First-principles data

Crystal  Space group  System  Functional  Calculated smallest direct gap [eV]
InAl3O6  Cm  +0.5% biaxial strain in the (001) plane  mBJ  5.103